{"compound": "rhombohedral SnGeTeS", "space_group": "R3m", "method": "r²SCAN+rVV10", "enthalpy of formation [eV per atom]": -0.22}
{"compound": "tetragonal Sc4SeS4", "space_group": "I4/m", "method": "DFT (r2SCAN)", "enthalpy of formation [eV per atom]": -2.15}
{"compound": "monoclinic Ti18Al5Sn7N9", "space_group": "Cm", "method": "DFT (r2SCAN)", "enthalpy of formation [eV per atom]": -1.11}
{"compound": "monoclinic ZnNi9O4(OH)8F4", "space_group": "P2/m", "method": "r²SCAN+U", "enthalpy of formation [eV per atom]": -1.41}
{"compound": "orthorhombic Nb3Rh2B4", "space_group": "Immm", "method": "DFT (r2SCAN)", "enthalpy of formation [eV per atom]": -0.71}
{"compound": "NiCu17Ge2", "space_group": "Pmm2", "method": "DFT (r2SCAN)", "enthalpy of formation [eV per atom]": 0.01}
{"compound": "monoclinic Cs4TlPb2BiF12", "space_group": "P21/m", "method": "hybrid DFT (HSE06)", "enthalpy of formation [eV per atom]": -2.49}
{"compound": "2H Cu3Al martensite", "experimental value": "Cu3Al (phase not stated): formation enthalpy -16.8 kcal/mol (298 K)", "method": "r²SCAN+rVV10", "enthalpy of formation [eV per atom]": -0.20}
{"compound": "cubic ScCo3B", "space_group": "Pm-3m", "method": "DFT (r2SCAN)", "enthalpy of formation [eV per atom]": -0.27}
{"compound": "orthorhombic Nb2B3Sb", "space_group": "Cmmm", "method": "DFT (r2SCAN)", "enthalpy of formation [eV per atom]": -0.59}
{"compound": "tetragonal distrontium stannate", "space_group": "P42/ncm", "method": "hybrid DFT (HSE06)", "enthalpy of formation [eV per atom]": -2.44}
{"compound": "tetragonal Na3Ir4Si4", "space_group": "I4/mmm", "method": "DFT (r2SCAN)", "enthalpy of formation [eV per atom]": -0.62}
{"compound": "TiMnAl", "space_group": "Imma", "method": "DFT (r2SCAN)", "enthalpy of formation [eV per atom]": -0.32}
{"compound": "triclinic AgSc15O16(SeO3)8", "space_group": "P1", "method": "DFT (r2SCAN)", "enthalpy of formation [eV per atom]": -2.59}
{"compound": "tetragonal Cs2Ca2BiSb", "space_group": "P4/nmm", "method": "r²SCAN+rVV10", "enthalpy of formation [eV per atom]": -0.98}
{"compound": "YWN3", "space_group": "C2/c", "method": "DFT (r2SCAN)", "enthalpy of formation [eV per atom]": -1.21}
{"compound": "Mg3Ni2", "space_group": "Cmmm", "method": "DFT (r2SCAN)", "enthalpy of formation [eV per atom]": -0.02}
{"compound": "Ba3NiCu2", "space_group": "Cmcm", "method": "DFT (r2SCAN)", "enthalpy of formation [eV per atom]": 0.04}
{"compound": "tetragonal LiCd2Al5Te10", "space_group": "I-4", "method": "r²SCAN+rVV10", "enthalpy of formation [eV per atom]": -0.61}
{"compound": "MnNi2Pt3", "space_group": "P-3m1", "method": "DFT (r2SCAN)", "enthalpy of formation [eV per atom]": -0.31}
{"compound": "orthorhombic Zr5Sb2", "space_group": "Ibam", "method": "DFT (r2SCAN)", "enthalpy of formation [eV per atom]": -0.57}
{"compound": "Y17Zr2N21", "space_group": "P4mm", "method": "DFT (r2SCAN)", "enthalpy of formation [eV per atom]": -1.83}
{"compound": "orthorhombic manganese(IV) oxide", "space_group": "Pbca", "experimental value": "MnO2 (pyrolusite, P42/mnm): formation enthalpy -520 kJ/mol (298 K)", "method": "r²SCANh", "enthalpy of formation [eV per atom]": -1.87}
{"compound": "triclinic Cu2(HCO3)(NO3)3", "space_group": "P-1", "method": "r²SCAN+U+rVV10", "enthalpy of formation [eV per atom]": -0.67}